Simulation summary

H_i near the a-Al$_2$O$_3$/a-InGa$_3$Zn$_2$O$_8$ interface (host a-InGa$_3$Zn$_2$O$_8$, depth from interface 2: 1.3 Å, bonded neighbors: 1 O at q = +1, 1 Ga and 1 In at q = -1) was studied in HISS (remark: one site in one model; a metastable level in HSE06; not converged with the cell's size; its depth differs with its charge; the same calculation in HSE06 missed its lab check), where its Fermi level above the amorphous InGa$_3$Zn$_2$O$_8$ VBM at which charge states 0 and -1 have equal formation energy equals 2.58 eV.

Within HISS, an O vacancy near the interface of amorphous HfO2 on amorphous InGa3Zn2O8 (2.5 Å into the amorphous InGa3Zn2O8 from interface 1, at a site bonded to 2 Ga + 1 In) (remark: one site in one model; one charge is only metastable; the glass itself may hold the carrier; includes a wider rearrangement of the stack; not converged with the cell's size; a lower structure may be missing; the same calculation in HSE06 missed its lab check) is found to have a Fermi level above the amorphous InGa$_3$Zn$_2$O$_8$ VBM at which charge states +2 and +1 have equal formation energy of 3.94 eV.